DFT results

We ran rev-vdW-DF2 on rhombohedral Ga₃AlP₂Bi₂ (R3m, #160) and found that its computed E_gap is 0.00 eV.

When ZrTi3B2S2 (P3m1) is calculated with HSE06 hybrid DFT, the formation enthalpy is -1.24 eV atom⁻¹.

We ran r2SCAN meta-GGA on NaCaInF6 (P3) and found that its ρ is 4.662 g/cm3, its ⟨d_NN⟩ is 2.251 Å, its cell parameter a is 5.898 Å, its length of lattice vector c is 3.451 Å and its mean bond length between the In site and its 9 nearest neighbours is 2.253 Å.

We ran HSE06 hybrid DFT on trigonal BaCdCu₂P₂ (P3̄m1, #164) and found that its formation enthalpy is -0.49 eV atom⁻¹.

When orthorhombic Al₃P₂As (Imm2, #44) is calculated with GGA-PBEsol, the longest P–neighbour distance in the first coordination sphere is 2.378 Å.

When monoclinic In₂GaAlAs₃P (Cm, #8) (+2% equibiaxial strain in (001)) is calculated with r2SCAN meta-GGA, the elastic strain energy is 7.260 meV atom⁻¹ and the average in-plane normal stress (+ tensile, − compressive) is 2.296 GPa.

When trigonal YAlSi₂ (P3̄m1, #164) is calculated with GGA-PBEsol, the arithmetic mean of the Voigt and Reuss shear moduli is 42.62 GPa, the Young's modulus (Voigt–Reuss–Hill average) is 109.8 GPa, the c11 is 146.3 GPa, the c12 is 73.42 GPa, the c13 is 55.02 GPa and the c33 is 126.2 GPa.

We ran r²SCAN+D3(BJ)-ATM on Sc2AsPS8 (P1) and found that its volume is 22.5 A^3/atom.